[r2SCAN meta-GGA] Ag2AlBS4(102) (space group I-4, #82), terminated by 2 S, with Ag2AlBS beneath, from the bulk band edges: E_vac − E_CBM = 3.6 eV
[r2SCAN meta-GGA] Nb-Ga compound Nb3Ga2 (space group P4/mbm, #127), (100) surface, Ga-terminated, with Nb beneath: electron work function = 4.3 eV
[r2SCAN meta-GGA] SrHf0.25Sn0.75O3 (space group I4/mcm), random alloy (remark: The cell didn't keep the structure that is given, since the atoms of one kind of site moved 0.32 Å together, so its values are those of a distorted form): volume = 13 Å³ per atom
[r²SCAN+rVV10] AgAlTeSe(11-1) (space group Cc, #9), Ag-terminated, with Se beneath, from the bulk band edges: E_vac − E_VBM = 5.5 eV
[r²SCAN+rVV10] Sr-La-Ir compound SrLaIr (space group P3m1, #156): ΔEf = -0.4 eV per atom
[r2SCAN meta-GGA] scandium selenide ScSe2 (space group C2/m, #12), (20-1) surface, Se-terminated, with ScSe beneath: half the trace of the surface stress tensor (tensile positive) = 0.2 N/m
[r2SCAN meta-GGA] CuBS2 (space group I-42d, #122), neutral vacancy on the Cu sublattice, Cu-rich: formation energy E_f = 0.4 eV
[r²SCAN with HSE06 band edges] InNbO4 (space group C2/m), W on Nb's site (remark: further charges may be stable): photoluminescence linewidth at 300 K for recombination of a valence-band hole with the defect in charge state 0 = 0.65 eV
[r²SCAN+rVV10 with HSE06 band edges] Ba-Mg-Bi compound BaMg2Bi2 (space group P-3m1, #164), Mg self-interstitial, in the growth that favours it most (remark: further charges may be stable): defect formation energy at mid-gap = 0.74 eV
[HSE06 hybrid DFT] defect chalcopyrite ZnIn2Se4(110), terminated by half a plane of ZnIn, with Se beneath, from the bulk band edges: E_vac − E_VBM = 6.2 eV
[r²SCAN+rVV10 with HSE06 band edges] CuInTe2 (space group I-42d), Te on In's site: unpaired-electron count n_unp at a net charge of +1 = 0.00, unpaired-electron count n_unp at a net charge of 0 = 1, unpaired-electron count n_unp at a net charge of -1 = 0.00
[r2SCAN meta-GGA] titanium tantalum oxide Ti5TaO12 (space group C2/m, #12), (11-1) surface, terminated by 3 O, with 3 Ti beneath: electron work function = 5.2 eV